Simulation summary

Q: What does DFT (PBE) give for Ba₂ZrTiO₆ (P4mm, No. 99) (under biaxial strain of -1.2% in the (001) plane) (remark: doubtful)?
A: The mean electron effective mass is 0.71 m_e.

Task: estimate the DFT (PBE) result for AlGe₂TaO₆ (Fm3̄m, No. 225).
Answer: mean electron effective mass 0.28 m_e

Q: What does DFT (PBEsol) give for lithium hexafluorozirconate (P3̄1m, No. 162) (under biaxial strain of +1% in the (0001) plane) (remark: doubtful)?
A: The mean electron effective mass is 4.42 m_e.

Q: What does DFT (PBEsol) give for Si₂C₃ (I4̄m2, No. 119)?
A: The mean electron effective mass is 0.36 m_e.

Q: What does DFT (PBE) give for NaCoZr₂Cl₁₁ (C2/m, No. 12) (remark: doubtful)?
A: The mean electron effective mass is 3.33 m_e.

In experiments on HgTe (zincblende, F-43m), the electron mass is 0.031 m_e.
Q: What does DFT-LDA give for mercury telluride (P3₂21, No. 154) (remark: doubtful)?
A: The mean electron effective mass is 0.65 m_e.

Task: estimate the r2SCAN meta-GGA result for CdHgZnTe3 (Imm2).
Answer: mean electron effective mass 0.06 m_e

Q: What does DFT (PBE) give for BaHgO₂ (R3̄m, No. 166) (under uniaxial strain of +0.8% in the [11̄00] direction)?
A: The mean electron effective mass is 0.58 m_e.

Q: What does r²SCAN+D3(BJ) give for SbF3 (Pnma)?
A: The mean electron effective mass is 2.93 m_e.

Task: estimate the PBEsol+D3(BJ) result for SiGe₅N₈ (Pm, No. 6) (under biaxial strain of -3% in the (001) plane).
Answer: mean electron effective mass 0.31 m_e

Q: What does DFT-LDA give for an isolated sheet of germanium phosphide (under an in-plane biaxial strain of +1%)?
A: The mean electron effective mass is 0.25 m_e.

Experimentally, unstrained BaTiO3 (phase not stated) has an electron mass of 10 m_e (smallest effective mass, slightly oxygen-deficient).
Q: What does WC give for rhombohedral BaTiO3 (R3m) (-1.6% biaxial strain in the (10-10) plane)?
A: The mean electron effective mass is 0.60 m_e.